[r²SCAN+rVV10] Pca2₁ Hf₀.₅Zr₀.₅O₂ with 6.25% Ti on the cation sites, (111) layer under equibiaxial strain of -2%, one Hf₁₅Zr₁₅Ti₂O₆₄ special quasi-random cell, domain-wall-free polarization reversal through the tetragonal phase: cell volume per cation at the saddle point = 33.07 Å^3, calculated VBM–CBM gap (at the transition state) = 3.43 eV
[r²SCAN+rVV10] tetragonal-phase Hf₀.₅Zr₀.₅O₂ with space group P42/nmc, epitaxial constraint: polar phase (011), biaxial strain -3%, orientation of lowest energy for this phase, 1 SQS, Hf₁₆Zr₁₆O₆₄ (remark: the tetragonal cell is distorted, and is tetragonal only on average): cell volume normalized per cation site = 34.84 Å^3, in-plane film stress, averaged over the two in-plane directions (tensile > 0) = 0.6 GPa